Computed values

r2SCAN meta-GGA predicts that URh6Sn (#123) has a ΔHf of -0.51 eV atom⁻¹.
HSE06+D3 gives Cd4(SH)S3Cl (#11) a ΔHf of -0.72 eV atom⁻¹.
r2SCAN meta-GGA gives SrLaO2(O2) (Cm) a ΔHf of -2.53 eV atom⁻¹.
r²SCAN+U gives CsRbV2F6 (P63/mmc) a ΔHf of -3.02 eV atom⁻¹.
r2SCAN meta-GGA gives Au9Ti24N16 (#8) a ΔHf of -1.41 eV atom⁻¹.
r2SCAN meta-GGA gives TaIrSi (#216) a ΔHf of -0.83 eV atom⁻¹.
r²SCANh gives Zn15SnGe8Si8As32 (#81) a ΔHf of -0.23 eV atom⁻¹.
r2SCAN meta-GGA predicts that Ni3Ge2 (Pnma) has a ΔHf of -0.27 eV atom⁻¹.